{"formula": "perovskite BaZrS3", "sg": "Pnma", "case": "+2% biaxial strain in the (100) plane", "xc": "r2SCAN", "longest distance from Ba to its first shell of neighbours [Å]": 3.394, "strain normal to the (100) plane [%]": -2.375}
{"formula": "orthorhombic Ba2 In1 Se5 Y1", "sg": "Cmc2_1", "case": "-1% biaxial strain in the (001) plane", "xc": "r2SCAN", "longest distance from Ba to its first shell of neighbours [Å]": 3.956, "strain normal to the (001) plane [%]": 0.995}
{"formula": "orthorhombic Ba2 O9 Sr1 Ti3", "sg": "Cmmm", "case": "+1.2% uniaxial strain along [100]", "xc": "r2SCAN", "longest distance from Ba to its first shell of neighbours [Å]": 2.851, "mean transverse strain [%]": -0.264}
{"formula": "orthorhombic Ba1 F4 Ni1", "sg": "Cmc2_1", "case": "-0.75% uniaxial strain along [100]", "xc": "PBEsol", "longest distance from Ba to its first shell of neighbours [Å]": 2.775, "mean transverse strain [%]": 0.329}